crystal	symmetry	theory	result
Hf2ZnGa	No. 123	r²SCAN	mean atoms-in-molecules (AIM) basin volume for Hf 16.5 Å3; mean atoms-in-molecules (AIM) basin volume for Zn 17.9 Å3; mean atoms-in-molecules (AIM) basin volume for Ga 20.4 Å3
Fr4PtO4	No. 87	r2SCAN+rVV10	mean atoms-in-molecules (AIM) basin volume for Fr 36.3 Å3; mean atoms-in-molecules (AIM) basin volume for Pt 21.7 Å3; mean atoms-in-molecules (AIM) basin volume for O 15.2 Å3
MgZr2Sn	I4/mmm	r²SCAN	mean atoms-in-molecules (AIM) basin volume for Mg 6.5 Å3; mean atoms-in-molecules (AIM) basin volume for Zr 22.1 Å3; mean atoms-in-molecules (AIM) basin volume for Sn 34.6 Å3
UOs4P12	No. 204	r²SCAN	mean atoms-in-molecules (AIM) basin volume for U 19.4 Å3; mean atoms-in-molecules (AIM) basin volume for Os 16.2 Å3; mean atoms-in-molecules (AIM) basin volume for P 15.0 Å3
Hf4NiZn3	No. 123	r²SCAN	mean atoms-in-molecules (AIM) basin volume for Hf 16.0 Å3; mean atoms-in-molecules (AIM) basin volume for Ni 17.9 Å3; mean atoms-in-molecules (AIM) basin volume for Zn 18.6 Å3
ThPoSe	Pnma	r2SCAN+rVV10	mean atoms-in-molecules (AIM) basin volume for Th 22.6 Å3; mean atoms-in-molecules (AIM) basin volume for Po 37.4 Å3; mean atoms-in-molecules (AIM) basin volume for Se 27.5 Å3
PbGa2UI8	P2/m	r2SCAN+U	mean atoms-in-molecules (AIM) basin volume for Pb 27.6 Å3; mean atoms-in-molecules (AIM) basin volume for Ga 25.6 Å3; mean atoms-in-molecules (AIM) basin volume for U 22.4 Å3; mean atoms-in-molecules (AIM) basin volume for I 52.4 Å3
V6Mo5Pd	Immm	r²SCAN	mean atoms-in-molecules (AIM) basin volume for V 10.6 Å3; mean atoms-in-molecules (AIM) basin volume for Mo 17.6 Å3; mean atoms-in-molecules (AIM) basin volume for Pd 18.9 Å3
SrMg3Zn3	No. 176	r²SCAN	mean atoms-in-molecules (AIM) basin volume for Sr 18.9 Å3; mean atoms-in-molecules (AIM) basin volume for Mg 12.1 Å3; mean atoms-in-molecules (AIM) basin volume for Zn 33.1 Å3
Ni3MoTe4	No. 215	r²SCAN	mean atoms-in-molecules (AIM) basin volume for Ni 15.2 Å3; mean atoms-in-molecules (AIM) basin volume for Mo 16.5 Å3; mean atoms-in-molecules (AIM) basin volume for Te 31.8 Å3
NbSeS	No. 164	r2SCAN+rVV10	mean atoms-in-molecules (AIM) basin volume for Nb 13.3 Å3; mean atoms-in-molecules (AIM) basin volume for Se 26.3 Å3; mean atoms-in-molecules (AIM) basin volume for S 23.4 Å3
ScOF	P21/c	r²SCAN	mean atoms-in-molecules (AIM) basin volume for Sc 8.6 Å3; mean atoms-in-molecules (AIM) basin volume for O 14.5 Å3; mean atoms-in-molecules (AIM) basin volume for F 13.8 Å3